First-principles data

When neutral antisite Ga on the As sublattice in GaIn3P3As (Amm2, #38) (supercell of 32 atoms) is calculated with rev-vdW-DF2 (remark: doubtful: the moment doesn't fit the electron count, so bands are partly filled on this k-mesh), the total spin magnetic moment of the cell is 0.555 μB and the largest local spin magnetic moment μ_spin is 0.067 μB. We ran PET-MAD-S 1.6 (machine-learned potential) on the La-Ir-Cu compound La2Ir2Cu (Immm, #71) (remark: without LO-TO splitting) and found that its maximum zone-center phonon frequency (no LO-TO splitting) is 207 1/cm. We ran HSE06 on Sb substituting for As (site 2 of 2) in Ca8As5S (I-4) (1 in 10) (remark: doubtful: this method may have relaxed the cell to another structure than the given one) and found that its density of states within about 0.4 eV of the Fermi energy is 0.009 states/eV per atom. We ran r2SCAN+SOC on a (0 0 1)-oriented surface of Ag-Al compound Ag2Al (C2/c, #15) (4.6 Å thin film) (remark: doubtful) and found that its density of states within about 0.2 eV of the Fermi energy is 0.371 states/eV per atom. We ran PBEsol on a neutral Si vacancy (site 2 of 3) in GeSi5C5Sn (P2) (24-atom cell, from the pure elements) and found that its formation energy is 1.9 eV. We ran HSE06 on the (11-20) surface of RbMnVBr6 (P312) (10.0 Å film) and found that its EA is 5.2 eV. When Ge incorporated on the Al sublattice in Rh-Al compound Rh3Al (I4/mmm, #139) (1/8 substitution) is calculated with optPBE-vdW (remark: doubtful: it includes the strain energy of another functional's geometry), the substitutional energy is 1.1 eV. We ran PBEsol on the (001) surface of ScTi5Co6 (Immm) (12.6 Å film) and found that its theoretical band gap is 0.0 eV.